Computed values

When the band of the Si-O stretch of OH bonded to Si (mixed with the bend of OH bonded to Si; motion of the slab's own bonds; the lower in wavenumber of 2 such; 2 modes per cell) at the reacting site before the step O-SiMe3* + AlMe2(OiPr) → O-AlMe(OiPr)* + SiMe4 (earlier: SiMe3(NMe2) binds at O-H and loses NMe2 as HNMe2) on low-cristobalite SiO2(101) (single-silanol coverage: 4.9 nm⁻²) (A_cell = 1.6 nm²) is calculated with r2SCAN+rVV10 (remark: such values missed their lab check in r2SCAN+rVV10), the ω_harm (intensity-weighted mean) is 907 cm-1 and the harmonic frequency with H replaced by D is 883 cm-1.